formula	space group	system	theory	remark	CBM effective mass [m_e]	experiment
ScGaO3	R3c	-	GGA-PBEsol	-	0.48	-
TiSiO4	C2	-	GGA-PBEsol	-	2.28	-
Au2SiS3	Cc	-	GGA-PBE	-	0.51	-
ordered Sc0.5Al0.5N	P4/mmm	-	DFT-LDA	-	0.20	-
AlBNAs	R3m	-	DFT-LDA	doubtful: the gap is so narrow that the bands may be inverted	0.33	-
ordered Ga0.75Al0.25N	Pm	applied [010]–[001] shear of +3%	DFT-LDA	-	0.21	-
WMo3S3Se5	P3m1	+2.4% biaxial strain in the (0001) plane	PBE+D3(BJ)	-	0.77	-
GaBP2	P-4m2	-	GGA-PBE	-	0.26	-
Mg2HfGeO6	R3	+1.5% biaxial strain in the (0001) plane	GGA-PBE	-	0.44	-
ordered Cd0.75Zn0.25Se0.25Te0.75	R3m	1.5 GPa	r²SCAN	-	0.10	-
ZnGeTi2O6	R3	-	mBJ	doubtful	3.18	-
ordered AlP0.25As0.25Sb0.5	Ama2	-	DFT-LDA	doubtful	0.30	-
ordered Cd0.25Zn0.75Te	Cm	-2.25% (001) biaxial strain	GGA-PBEsol	-	0.08	-
CuBiSeCl2	Cmcm	fixed CuBiSCl2 cell	rev-vdW-DF2	-	0.37	-
LaLuO3	P3m1	-	WC	-	1.15	-
ordered Ga0.5Al0.5N	P3m1	+2.4% equibiaxial strain in (0001), other strain components zero	revPBE+D3(BJ)	-	0.23	-
BaTiO3	C2221	+2.4% biaxial strain in the (001) plane	GGA-PBE	-	0.74	BaTiO3 (P4mm): electron mass 6.5 m_e (n-type)
ordered Hf0.25Ti0.75O2	Pm	+2% (001) biaxial strain	SCAN	-	1.14	-
KLiMoO4	Cm	-	GGA-PBEsol	-	2.62	-
PtPdSe2S2	P21/c	-0.8% biaxial strain in the (001) plane	DFT-LDA	doubtful: the k-points may have missed a band edge, or a crossing of bands	0.61	-
Ge3Si3N8	Pm	+0.75% biaxial strain in the (001) plane	DFT-LDA	-	0.43	-
BiSeI	Pnma	uniaxially strained by +1.6% along [010]	DFT-LDA	-	0.25	-
K2MgC2O6	R-3m	-	LDA+U	-	1.08	-
lonsdaleite (C)	P63/mmc	-	LDA (VWN)	-	0.38	C (diamond, Fd-3m): electron mass 0.386 m_e (single crystal, conductivity, time-resolved cyclotron resonance)
ordered Zr0.5Ti0.5O2	Cmmm	-1% (001) biaxial strain	r²SCAN	doubtful	0.97	-
Mo2S3Se	P3m1	-	DFT-LDA	-	0.56	-
ordered In0.5Ga0.5P0.75As0.25	Pm	-	GGA-PBEsol	-	0.06	-
InAlSb2	P-4m2	+1% uniaxial strain along [100]	GGA-PBE	doubtful: the gap is so narrow that the bands may be inverted	0.03	-
ordered Ca0.5Sr0.5TiO3	P4/mmm	3 GPa	GGA-PBEsol	-	0.52	-
LaScAl2O6	I-42m	-	GGA-PBE	-	1.39	-
pyrochlore Sb2Mn2O7	-	-	r2SCAN+rVV10	not the ground state	2.42	-
ordered ZnGa0.5Al1.5O4	Cm	+2.4% equibiaxial strain in (100), other strain components zero	SCAN	-	0.30	-